We ran DFT-r2SCAN on the molybdenum hydride MoH in F-43m and found that its density is 8.54 g/cm3, its cohesive energy per atom is 3.81 eV per atom and its density of states at the Fermi energy is 0.39 per eV per atom.
We ran r2SCAN+U on Co<sub>2</sub>(AsO<sub>4</sub>)Cl in I4<sub>1</sub>/amd and found that its largest altermagnetic band splitting is 0.24 eV, its mean altermagnetic spin-splitting energy ⟨ΔE⟩ is 0.052 eV and its altermagnetic (AM) stabilisation energy ΔE = min(E<sub>non</sub>-AM) − min(E<sub>AM</sub>) is 2.2 meV per magnetic atom.
When CaIn2AsP in P-3m1 is calculated with DFT-PBE, the density is 4.72 g/cm3, the formation energy ΔE<sub>cp</sub> relative to the most competing phases is 5 meV atom⁻¹ and the cohesive energy per atom is 3.20 eV per atom.
When hafnium(IV) selenite (Hf(SeO<sub>3</sub>)<sub>2</sub>) in C2/m (orbitals: Hf O Se) is calculated with r2SCAN+rVV10, the calculated difference between the minimum direct gap and the fundamental band gap of the freestanding monolayer is 0.19 eV, the IP of the freestanding monolayer is 6.67 eV, the work function difference ΔΦ between the two faces of a free-standing layer is 0.00 eV, the calculated band gap increase from bulk to freestanding monolayer is 0.44 eV and the 2D magnetization M<sub>2D</sub> of a freestanding layer is 0 μB per nm².
When Hg<sub>2</sub>TeS in P3<sub>2</sub>21 is calculated with r2SCAN+rVV10, the density is 8.38 g/cm3, the formation energy ΔE<sub>cp</sub> relative to the most competing phases is 32 meV atom⁻¹ and the cohesive energy per atom is 1.94 eV per atom.
We ran r2SCAN+rVV10 on Mn<sub>2</sub>PN<sub>3</sub> in Imm2 and found that its net magnetic moment μ is 0.0 Bohr magnetons per atom.
When rock-salt TiN in Fm-3m is calculated with anisotropic Eliashberg theory in PBEsol, the critical temperature within the anisotropic Migdal–Eliashberg formalism is 9.1 K. In experiments on it, the superconducting temperature is 5.5 K.
When the potassium mercury arsenide K<sub>4</sub>HgAs<sub>2</sub> in R-3m is calculated with DFT-HSE06, the formation energy from the elements is -0.5 eV per atom.
We ran r2SCAN+U on FeVSiO<sub>4</sub> in C2/c and found that its net magnetic moment μ is 0.0 Bohr magnetons per atom.
We ran DFT-r2SCAN on Zr6IrPb in Pm-3 and found that its formation energy from the elements is -0.3 eV per atom.
When Cr2MnSb3 in P63/mcm is calculated with DFT-r2SCAN, the V/N is 21 Å³/atom.
We ran DFT-r2SCAN on SrRh2As2 in P21/c and found that its V/N is 20 Å³/atom.